Simulation summary

Q: What does r2SCAN on r2SCAN+rVV10 geometries give for a substrate-free ZrO2 film with a thickness of 5 cation layers, cut parallel to the (111) plane of the polar Pca21 crystal (P ∥ c, 4 H2O(ads) per face and 1 H⁺ transferred (+ face → − face) per 46 Å² cell) (remark: not checked against measurements; some molecules are loosely bound and turn easily; sensitive to the arrangement of H)?
A: The vacuum level (VL) offset of the +P face with respect to the −P face is 0.83 eV.